Simulation summary

the (010) Mn₅Co₆Al surface [Cmmm] was studied in DFT (r2SCAN), where its surface energy equals 2.36 J/m2. Within r2SCAN+rVV10, tantalum triselenide [P2₁/m] is found to have a bulk modulus of 49 GPa. Within r2SCAN+rVV10, LaAu₂Bi [P6₃/mmc] is found to have a volume of 25.0 Å³/atom. Within the Boltzmann equation for a metal (on r2SCAN's electron-phonon coupling, with PBEsol's spin-orbit correction), W2CuAl5 [P4/mmm] is found to have a mean free path of electrons at 300 K in r2SCAN, with any correction for spin-orbit coupling of 33.0 nm, a phonon-limited resistivity at 300 K in r2SCAN, with any correction for spin-orbit coupling of 22.50 μΩ cm, a resistivity at 300 K of a square wire 8 nm wide in r2SCAN, with any correction for spin-orbit coupling of 40.1 μΩ cm, a Drude lifetime of the electrons at 300 K in r2SCAN, with any correction for spin-orbit coupling of 57.9 fs, a ratio of the highest to the lowest resistivity by direction in r2SCAN, with any correction for spin-orbit coupling of 2.37 and a phonon-limited resistivity at 300 K along the best direction in r2SCAN, with any correction for spin-orbit coupling of 13.82 μΩ cm.